Calculated properties

PBEsol gives the (11-20) surface of MoZnInF6 (P312) (5.5 Å film) a largest atomic spin magnetic moment of 1.738 Bohr magnetons. r2SCAN predicts that nickel-site gold (6-fold site) in La2Ni2O5 (lanthanum nickel oxide) (C2/c) (substituted fraction x = 1/8) has a largest atomic spin magnetic moment of 1.623 Bohr magnetons. r2SCAN predicts that Mo substituting for Cu in delafossite CuInO2 (R-3m) (1 in 7) (remark: doubtful: two programs disagree under PBEsol) has a largest atomic spin magnetic moment of 3.387 Bohr magnetons. PBEsol predicts that sulfur-site bismuth (4-fold site) in Li5PS4Cl2 (Amm2) (6.25% Bi doping) has a largest atomic spin magnetic moment of 0.261 Bohr magnetons.